DFT results

| Formula | System | Method | Remark | Result |
|---|---|---|---|---|
| hydroxylated (-111) surface of monoclinic HfO2, bearing 2.3 terminal and 2.3 bridging OH groups per square nanometre | reaction O-H* + Hf(MeCp)2Me(OMe) → O-Hf(MeCp)2(OMe)* + CH4 (first ligand exchange), in-plane supercell area 1.31 nm² | r²SCAN+rVV10 | other bonds change too | Bader charge of the reacting O atom at the transition state -1.30 e; Bader charge of the reacting H atom at the transition state 0.48 e; Bader charge of the reacting Hf atom at the transition state 2.35 e; Bader charge of the reacting C atom at the transition state -0.43 e |
| a-ZrO2/a-SiO2 stack | Zr atom (bonded to 7 O at 2.00 to 2.61 Å; 5.8 Å into the amorphous ZrO2 from the interface) in a stack | PBEsol ΔSCF on HSE06 geometries | atoms' shifts narrowly missed their lab check; one small model of the interface | core-level Zr 3d binding-energy shift (relative to the mean line inside the amorphous ZrO2) 0.24 eV; initial-state part of the Zr 3d shift (relative to the mean line inside the amorphous ZrO2) 0.29 eV; final-state (screening) part of the Zr 3d shift (relative to the mean line inside the amorphous ZrO2) -0.05 eV |
| bare Cu(111) surface | N atom (bonded to 2 C) of intact adsorbed 1,2,4-triazole, coverage = 1.14/nm2 | r²SCAN on r²SCAN+rVV10 geometries | - | Bader charge of N (ground state) -1.24 e |
| amorphous InGaZnO4 generated with a cooling rate of 3 K/ps | O atom (bonded to 2 In and 1 Ga; 3.20 Å from the defect) at interstitial H (charge -1; as H on metal; nearest metals In at 1.8 Å, Ga at 2.7 Å, Zn at 2.9 Å, Ga at 2.9 Å and In at 2.9 Å) | DFT-r2SCAN | such values missed their lab check; a learned potential made the glass; usually not the lowest form at this charge; includes a lasting rearrangement of the glass | quadrupole coupling C_Q of ¹⁷O 5.39 MHz; field-gradient asymmetry η 0.54 |
| In2O3 (amorphous) | O atom (neighbours In at 2.08 Å (which has 6 O), In at 2.13 Å (6 O), In at 2.27 Å (5 O), In at 2.29 Å (6 O)), defect-free, melt-quenched sample 4 | LAK ΔSCF on r²SCAN geometries | not checked against measurements; a learned potential made the glass | core-level O 1s binding-energy shift (relative to its element's mean in the defect-free film) 0.17 eV |
| Al adatom on the Al/Ru-terminated (112) surface of Os2Al3-type Ru2Al3 | unreconstructed, termination with the lowest surface energy | DFT-PBEsol | the same calculation in r2SCAN missed its lab check on pure metals' adatoms; a lower path may exist; this ideal face wouldn't be stable in equilibrium; uses lower magnetic states in which it wasn't relaxed | migration barrier (across [-110]) 1.60 eV |
| pristine W(110) | reaction ZrCl4 → ZrCl3* + Cl* at a full inhibitor layer of (dimethylamino)trimethylsilane (bound by SiMe3(NMe2) → SiC5H14N* + ½ H2; 2.0 per nm²), surface cell area 1.48 nm², p = 10 Pa | transition-state theory on optB88-vdW//r²SCAN+rVV10 | not checked against measurements; a higher saddle may lie on the way; an unconfirmed saddle; the inhibitors move aside, over an unknown barrier; the product can fall back, so it assumes a further step that takes 1 s; with estimated vibrations | log10 of the net rate per site in s⁻¹, ignoring competing reactions (150 °C) 4.2; log10 of the net rate per site in s⁻¹, ignoring competing reactions (250 °C) 4.1; log10 of the net rate per site in s⁻¹, ignoring competing reactions (350 °C) 2.5 |
| the gas-phase dissociation Co(iPr-amd) → Co + iPr-amd | iPr-amd: N,N'-diisopropylacetamidinato | r²SCAN-D4//ωB97X-D3(BJ) | not checked against measurements | bond dissociation energy at 0 K 3.04 eV |